First-principles data

compound	space group	theory	result
Fe2 Mg8 O11	P-1, no. 2	r2SCAN	energy gain of the lowest magnetic state found (collinear or noncollinear) over the trial's own order 0.0 meV per magnetic atom; frozen-geometry noncollinear (NCL) energy gain 0.0 meV per magnetic atom; energy gain of noncollinear order over the lowest collinear state 0.0 meV per magnetic atom; stabilisation energy of non-coplanar magnetic order with respect to the lowest-energy planar or collinear order 0.0 meV per magnetic atom; energy of the FM state above the lowest magnetic order (collinear or noncollinear) 2 meV per magnetic atom; magnetisation μ₀M with spins free to rotate 0.00 T
iron(II,III) oxide	P2_1/m, no. 11	r2SCAN+U	energy gain of the lowest magnetic state found (collinear or noncollinear) over the trial's own order 1.5 meV per magnetic atom; frozen-geometry noncollinear (NCL) energy gain 1.4 meV per magnetic atom; angle between the nearest non-collinear spins 99 deg; energy gain of noncollinear order over the lowest collinear state 1.5 meV per magnetic atom; stabilisation energy of non-coplanar magnetic order with respect to the lowest-energy planar or collinear order 0.0 meV per magnetic atom; energy of the FM state above the lowest magnetic order (collinear or noncollinear) 162 meV per magnetic atom
Fe3 In2 Mn1 O9	Cmcm, no. 63	r2SCAN+U+rVV10	energy gain of the lowest magnetic state found (collinear or noncollinear) over the trial's own order 8.4 meV per magnetic atom; frozen-geometry noncollinear (NCL) energy gain 8.8 meV per magnetic atom; angle between the nearest non-collinear spins 133 deg; energy gain of noncollinear order over the lowest collinear state 7.1 meV per magnetic atom; stabilisation energy of non-coplanar magnetic order with respect to the lowest-energy planar or collinear order 0.0 meV per magnetic atom; energy of the FM state above the lowest magnetic order (collinear or noncollinear) 192 meV per magnetic atom
Cu3 Fe1 Ga4 O9	P-6m2, no. 187	r2SCAN+U	energy gain of the lowest magnetic state found (collinear or noncollinear) over the trial's own order 24.6 meV per magnetic atom; energy gain of noncollinear order over the lowest collinear state 24.6 meV per magnetic atom